DFT results

the gas-phase reaction Al(CH3CH(CH2)CH3)2I → AlH(CH3CH(CH2)CH3)I + CH3C(CH2)CH3; ωB97M-V//PBE0-D3(BJ) (remark: this method missed its lab check); enthalpy of reaction at 298 K: 113.1 kJ/mol
the gas-phase reaction Ti(NHEt)(NMe2)3 → Ti(NH2)(NMe2)3 + C2H4; ωB97M(2)//PBE0-D3(BJ) (remark: not checked against measurements); enthalpy of reaction at 298 K: 72.2 kJ/mol